DFT results

Calculations on cleavage on the (110) plane of CuZn [Pm-3m] (cut between atomic planes 2.06 Å apart, with Cu and Zn outermost on both sides) with r2SCAN meta-GGA yield a normal traction T_n at rigid opening δ = 1.05 Å of 14.6 GPa, a normal traction T_n at rigid opening δ = 1.4 Å of 10.0 GPa, a normal traction T_n at rigid opening δ = 1.9 Å of 4.43 GPa, a normal traction T_n at rigid opening δ = 2.6 Å of 1.56 GPa and a normal traction T_n at rigid opening δ = 3.6 Å of 0.55 GPa. With r2SCAN meta-GGA, we obtain for cleavage fracture on a (111) plane decorated with Al_Si substitutional defects in cobalt disilicide (CoSi2) [Fm-3m, No. 225] (fluorite prototype, 2.05 Al/nm² or 1 per 4 primitive cells in the plane, uncharged cell, cleavage between planes with d = 1.53 Å, Si outermost on both fracture surfaces) a normal traction T_n at rigid opening δ = 0.25 Å of 26.0 GPa, a normal traction T_n at rigid opening δ = 0.45 Å of 29.9 GPa, a normal traction T_n at rigid opening δ = 0.65 Å of 27.2 GPa, a normal traction T_n at rigid opening δ = 0.9 Å of 21.7 GPa, a normal traction T_n at rigid opening δ = 1.4 Å of 9.82 GPa and a normal traction T_n at rigid opening δ = 2.2 Å of 2.78 GPa. With r2SCAN meta-GGA, we obtain for cleavage on the (111) plane of CuAu [P4/mmm] (L10 structure, cut between atomic planes 2.23 Å apart, with Cu and Au outermost on both sides) a normal traction T_n at rigid opening δ = 1.4 Å of 7.48 GPa, a normal traction T_n at rigid opening δ = 1.9 Å of 4.21 GPa, a normal traction T_n at rigid opening δ = 2.6 Å of 1.74 GPa and a normal traction T_n at rigid opening δ = 3.6 Å of 0.47 GPa. Calculations on brittle cleavage parallel to the (100) crystallographic plane of barium fluoride (BaF2) [Fm-3m, No. 225] (fluorite-type structure, symmetric cut through a split atomic plane, F-terminated on both sides) with r2SCAN meta-GGA (remark: this cut was chosen for its relaxed work, and a flat one may break fewer bonds) yield a normal traction T_n at rigid opening δ = 1.05 Å of 11.0 GPa, a normal traction T_n at rigid opening δ = 1.4 Å of 8.35 GPa, a normal traction T_n at rigid opening δ = 1.9 Å of 4.83 GPa, a normal traction T_n at rigid opening δ = 2.6 Å of 1.98 GPa and a normal traction T_n at rigid opening δ = 3.6 Å of 0.53 GPa.